Computed values

| Crystal | Space group | Theory | Remark | Result |
|---|---|---|---|---|
| Cs$_2$TeO$_4$ | I-42m | r2SCAN | doubtful | reciprocal of the direction-averaged inverse hole effective mass 8.066 m0 |
| K$_3$TaSeTe$_3$ | R3m | PBEsol | - | reciprocal of the direction-averaged inverse hole effective mass 0.644 m0; elastic constant C$_{11}$ 19.10 GPa; elastic constant C$_{12}$ 11.03 GPa; elastic constant C$_{13}$ 9.66 GPa; elastic constant C$_{33}$ 26.75 GPa |
| Ba$_3$ZnO$_4$ | Cmmm | r2SCAN+D4 | - | reciprocal of the direction-averaged inverse hole effective mass 0.855 m0 |
| MgCdHg$_2$Se$_4$ | Cm | MGGAC | - | reciprocal of the direction-averaged inverse hole effective mass 0.281 m0 |